First-principles data

TaW5Pt2 [P-4m2] was studied in PBEsol, where its formation energy equals -0.07 eV per atom.
Within MS-PBEl, Ag4Hg2Sn2Se7S [Pm] (remark: doubtful: it includes the strain energy of another functional's geometry) is found to have a formation energy of -0.19 eV per atom.
Ru2Si [C2/m] was studied in r²SCAN, where its formation energy equals -0.38 eV per atom.
Ag1 In1 Mg2 Se4 [Cm, No. 8] was studied in r2SCAN+rVV10, where its formation energy equals -0.95 eV per atom.
In1 Ru4 Sc5 [P4/mmm, No. 123] was studied in vdW-DF2 (remark: doubtful: it includes the strain energy of another functional's geometry), where its formation energy equals -0.62 eV per atom.
Within r2SCAN+rVV10, Ag1 Li1 Ni4 Zr4 [P4/m, No. 83] (remark: doubtful: it includes the strain energy of another functional's geometry) is found to have a formation energy of -0.31 eV per atom.
Within vdW-DF-cx, Ge2 Pd3 Ru1 Si2 [Pm, No. 6] is found to have a formation energy of -0.44 eV per atom.
Within GAM, Ba8 Bi4 Ca3 N4 Sr1 [I4/mmm, No. 139] is found to have a formation energy of -0.40 eV per atom.
Cr1 Ni5 [P4/mmm, No. 123] was studied in HSE06 (remark: doubtful: it includes the strain energy of another functional's geometry), where its formation energy equals 0.18 eV per atom.
Al4 Ta2 Zr1 [I4/mmm, No. 139] was studied in HSE06 (remark: doubtful: it includes the strain energy of another functional's geometry), where its formation energy equals -0.45 eV per atom.
CaMg6Y2 [P6/mmm] was studied in HSE06 (remark: doubtful: it includes the strain energy of another functional's geometry), where its formation energy equals -0.07 eV per atom.
Within LDA, Al1 Ga1 O6 Sc2 [R-3, No. 148] (remark: doubtful: it includes the strain energy of another functional's geometry) is found to have a formation energy of -3.35 eV per atom.